Simulation summary

Hf3Zr3AuSb2 (P-62m), (10-10)-oriented surface, 13.3 Å thick
functional: GGA-PBEsol
calculated VBM–CBM gap: 0.00 eV

Ti3Ni, (001) slab, approx. thickness 8 Å, Cu instead of the outermost Ni
functional: GGA-PBEsol
calculated VBM–CBM gap: 0.00 eV

Al2BAs3 (Imm2), (010)-oriented surface, 17.1 Å thick
functional: WC
calculated VBM–CBM gap: 0.49 eV

ordered HfS1.5Se0.5 (Pm)
functional: GW (G0W0 from r2SCAN)
calculated VBM–CBM gap: 1.72 eV

MnNi3Ga, (110) film, about 8 Å thick (on the ordered crystal's own axes), with Pt for the outermost Ni
functional: HISS
calculated VBM–CBM gap: 0.00 eV

Mg4ZnSTe4 (P1)
functional: SCAN0
calculated VBM–CBM gap: 3.95 eV

RaPo (Fm-3m)
functional: r2SCAN+SOC
calculated VBM–CBM gap: 1.35 eV

Pb4O2SBr2 (C2/m), (010)-oriented surface, 6.1 Å thick
functional: HSE
calculated VBM–CBM gap: 2.26 eV

VOF3 (P2_1/c), two-dimensional crystal, 1 layer thick
functional: r2SCAN+D3(BJ)
calculated VBM–CBM gap: 3.88 eV

Pd5Au2Te (I4/mmm), (100)-oriented surface, 4.1 Å thick
functional: HSE
calculated VBM–CBM gap: 0.00 eV

VMo2 (C2/m)
functional: HSE
calculated VBM–CBM gap: 0.00 eV

Ni2H (P-3m1), (10-11) surface, 9.6 Å film
functional: MVS
calculated VBM–CBM gap: 0.00 eV

Nb2Co2In (P4/mbm), (101)-oriented surface, 8.4 Å thick
functional: HISS
calculated VBM–CBM gap: 0.00 eV

LaLu2AlO6 (Pmn2_1), (010)-oriented surface, 11.1 Å thick
functional: HSE
calculated VBM–CBM gap: 4.15 eV

ScNbGe, (001) slab, with a thickness of about 7 Å, orientation given in the ordered crystal's own axes
functional: HSE
calculated VBM–CBM gap: 0.00 eV

SrPS4 (P-1), (010)-oriented surface, 12.7 Å thick
functional: HSE
calculated VBM–CBM gap: 3.45 eV